First-principles data

| Crystal | Space group | System | Theory | Remark | Result |
|---|---|---|---|---|---|
| BaGeCO | P3m1 | lattice parameters set to PbGeCO values | HSE06 | - | calculated bandgap 0.7 eV |
| GeSi2 | I-4m2 | ε_biax = -0.5% in the (001) plane | GFN1-xTB (tight binding) | - | average volume per atom 23 Å³ per atom |
| WSSe | - | nanosheet | PBEsol | - | nearest-neighbor distance averaged over all atoms 2.455 Å; thickness between the outermost atoms 3.344 Å; lattice parameter along the a axis 3.170 Å; mean distance d_avg of the 6 nearest atoms from the W site 2.481 Å |
| HfWCSn | R3m | - | PBE | - | mean density of states in a window of roughly ±0.2 eV centred on EF 0.504 states/eV per atom; mean Fermi speed 4.831 10⁵ m/s |
| NbWSSe3 | P3m1 | +0.5% biaxial strain in the (0001) plane | GFN1-xTB (tight binding) | - | mean density of states in a window of roughly ±0.2 eV centred on EF 0.782 states/eV per atom; E_strain 0.339 meV/atom; half-trace of the in-plane stress tensor (compression negative) 0.702 GPa |
| MgGeO2 | P4mm | P = 6 GPa | LDA | - | hole effective mass (harmonic mean over directions) 0.672 m_0 |
| intermetallic IrCu | Cmmm | - | LAK | doubtful: it includes the strain energy of another functional's geometry | E_form 0.1 eV per atom |
| BiSbSe3 | - | sheet | PBEsol | - | E_form -0.3 eV per atom |